First-principles data

crystal	case	method	remark	result
AlN	B dopant on an Al site paired with a Zr dopant on an Al site (B$_\text{Al}$–Zr$_\text{Al}$), charge 0, spin 1/2, about C1 symmetry, nucleus: B with 4 N at 1.59 to 1.72 Å, part of the defect, 3.15 Å from the atom with the most spin	hybrid DFT (HSE06)	in a test radical the isotropic part was over 25% off the all-electron value	¹¹B Fermi contact term A$_{iso}$ 32.4 MHz; dipolar hyperfine coupling T of ¹¹B (A∥ = a$_{iso}$ + 2T) 1.91 MHz
the gas-phase protolysis MoO2(NH2)Br + NH3 → MoO2(NH2)2 + HBr	-	PBE0-D3(BJ)//ωB97X-D3(BJ)	the same calculation in ωB97M-V missed its lab check on activation energies; the saddle lies below the separated products	enthalpic barrier at 298 K from infinitely separated reactants along the singlet reaction path 44.3 kJ mol⁻¹